Computed values

PBEsol+D3 gives the Al2In3As4Sb(0 1 0) surface [Imm2, No. 44] (film 4.3 angstroms in thickness) (remark: doubtful: it includes the strain energy of another functional's geometry) a surface energy of 0.67 J/m2.